reaction tmeda* → CH3N(CH2)CH2CH2N(CH3)CH3* + H* on Al/Ni-terminated NiAl(110), tmeda: tetramethylethylenediamine; rev-vdW-DF2; C-H distance in the transition state (breaking bond) 1.54 Å; magnitude of the transition state's imaginary frequency (rigid slab) 1025 cm-1; net Bader charge on the adsorbate in the transition state -0.54 e; zero-point correction to the forward barrier -0.16 eV
reaction CH3C(O)2CHC(CH2)O* + O* → CH3C(O)2CHC(CH)O* + OH* on the Ru(10-11) surface; rev-vdW-DF2 (remark: close to its periodic image, so may depend on the cell's size); C-H distance in the transition state (breaking bond) 1.45 Å; H-O distance in the transition state (forming bond) 1.27 Å; magnitude of the transition state's imaginary frequency (rigid slab) 1587 cm-1; net Bader charge on the adsorbate in the transition state -2.35 e; zero-point correction to the forward barrier -0.16 eV
CHCCHCC_ad → CCCHCC_ad + H_ad on the (010) facet of ScSi terminated by both Sc and Si (axis lengths c < a < b); rev-vdW-DF2; C-H distance in the transition state (breaking bond) 1.80 Å; magnitude of the transition state's imaginary frequency (rigid slab) 672 cm-1; net Bader charge on the adsorbate in the transition state -2.81 e; zero-point correction to the forward barrier -0.15 eV
reaction Rh(cod)(Cp)* + O* → Rh(cyclo[CH2CH2CHCHCH2CHCHCH])(Cp)* + OH* on Rh(111), cod: 1,5-cyclooctadiene; rev-vdW-DF2 (remark: DFT didn't follow the whole path); C-H distance in the transition state (breaking bond) 1.50 Å; H-O distance in the transition state (forming bond) 1.13 Å; magnitude of the transition state's imaginary frequency (rigid slab) 836 cm-1; net Bader charge on the adsorbate in the transition state -0.53 e; zero-point correction to the forward barrier -0.20 eV